DFT results

Task: estimate the PBEsol+D3(BJ) result for zinc blende BP(110) (9.6 Å thick layer).
Answer: ionization potential 5.57 eV

Q: What does DFT (PBE) give for an As-on-Se substitution (AsSe) in a sheet of GaSe (5.56% As substitution)?
A: The ionization potential is 5.53 eV.

Task: estimate the DFT (PBE) result for Li2CN2(100) (I4/mmm) (3.7 Å thick layer).
Answer: ionization potential 4.95 eV

Q: What does TPSS give for Al5GaP2As4(010) (Cm) (18.0 Å thick layer)?
A: The ionization potential is 5.35 eV.

Task: estimate the WC result for Na3Cl2Br(110) (I4/mmm) (11.4 Å thick layer).
Answer: ionization potential 6.51 eV

Task: estimate the HSE06@PBE result for ordered Ga0.25Al0.75As(010) (Cm) (8.0 Å thick layer).
Answer: ionization potential 5.82 eV

Task: estimate the revPBE result for CdHgSTe(11-20) (R3m) (8.7 Å thick layer).
Answer: ionization potential 5.23 eV

Q: What does r²SCAN+D3(BJ)-ATM give for a sheet of BiIr2NbS8 (Pmn21) (2 layers) (remark: doubtful)?
A: The ionization potential is 5.86 eV.

Q: What does r2SCAN meta-GGA give for a two-dimensional (2D) nanosheet of 2H-WSSe (2-layer) (remark: doubtful)?
A: The ionization potential is 4.49 eV.

Q: What does HSE06 hybrid DFT give for a two-dimensional (2D) nanosheet of SnGeSSe (Pm) (number of layers: 1) (remark: doubtful)?
A: The ionization potential is 4.75 eV.

Task: estimate the r²SCAN+rVV10 result for a two-dimensional (2D) nanosheet of GeSb2Te4 (R3m) (2-layer) (remark: doubtful).
Answer: ionization potential 4.22 eV

Q: What does DFT (PBE) give for the (001) surface of HfSe2 (P21/c) (12.9 Å film)?
A: The ionization potential is 5.33 eV.

Task: estimate the HSE06@PBE result for a sheet of WSeTe (P-3m1) (2 layers).
Answer: ionization potential 4.34 eV

Measurements on BaO (Fm-3m) find an ionisation energy of 5 eV (photoemission threshold).
Task: estimate the HSE06@PBE result for NaCl-type BaO(110) (7.9 Å thick layer).
Answer: ionization potential 3.86 eV

Experimentally, SrF2 (Fm-3m) has an ionisation energy of 10.96 eV (printed as work function, Fermi energy plus half the gap).
Q: What does HSE06@PBE give for fluorite-type SrF2(110) (4.1 Å thick layer)?
A: The ionization potential is 8.87 eV.

Task: estimate the DFT (PBEsol) result for a two-dimensional (2D) nanosheet of ordered In0.5Ga0.5Se (R3m) (number of layers: 1) (remark: doubtful).
Answer: ionization potential 6.08 eV

Task: estimate the PW91 result for ordered Mg0.5Zn0.5Te(100) (Pmn21) (4.5 Å thick layer).
Answer: ionization potential 5.80 eV

Task: estimate the HSEsol result for a (001) thin film of TaAlO4 (thickness ≈ 10 Å, Se substituted for the outermost O).
Answer: ionization potential 6.59 eV

Task: estimate the r²SCAN+rVV10 result for a two-dimensional (2D) nanosheet of ordered PtS0.5Se1.5 (Cm) (2-layer) (remark: doubtful).
Answer: ionization potential 5.71 eV

Q: What does SCAN give for a two-dimensional (2D) nanosheet of ordered SnSe1.25S0.75 (Cm) (number of layers: 1) (remark: doubtful)?
A: The ionization potential is 6.45 eV.

Task: estimate the DFT (PBEsol) result for the (11-20) surface of Mg3ZnO4 (R-3m) (4.5 Å film).
Answer: ionization potential 4.32 eV

As measured, MgO (Fm-3m) has an ionisation energy of 6.7 eV (MIES).
Task: estimate the DFT-LDA result for MgO(001) (Fm-3m) (12.6 Å thick layer).
Answer: ionization potential 5.36 eV

Task: estimate the PBEsol+D3(BJ) result for ZnMg2O3(100) (P21/m) (5.1 Å thick layer).
Answer: ionization potential 6.60 eV

Q: What does optB86b-vdW give for the (010) surface of In3PAsSb (Cm) (8.9 Å film)?
A: The ionization potential is 4.99 eV.

Q: What does HSE06 hybrid DFT give for a two-dimensional (2D) nanosheet of In2Sb2Te5Se (remark: doubtful)?
A: The ionization potential is 5.19 eV.

Task: estimate the DFT-LDA result for CdPbTe2(10-10) (R-3m) (7.8 Å thick layer).
Answer: ionization potential 5.14 eV

Task: estimate the MS2 result for the (11-20) surface of Si2GeSn (R3m) (8.3 Å film, hydrogen-capped).
Answer: ionization potential 4.86 eV

Task: estimate the HSE06 hybrid DFT result for ordered In0.75Ga0.25N(11-20) (R3m) (8.6 Å thick layer).
Answer: ionization potential 5.78 eV

Q: What does PBE+D3(BJ) give for beta-Ge3N4(0001) (P63/m) (4.6 Å thick layer)?
A: The ionization potential is 6.08 eV.

Task: estimate the DFT-LDA result for Zn2Hg3SeTe4(11-20) (R3m) (8.8 Å thick layer).
Answer: ionization potential 5.23 eV

Q: What does HSE06@PBE give for trigonal Y2O2S(11-20) (3.8 Å thick layer)?
A: The ionization potential is 5.72 eV.

Q: What does RPBE give for the (100) surface of In2AlAs2Sb (Imm2) (6.5 Å film)?
A: The ionization potential is 4.78 eV.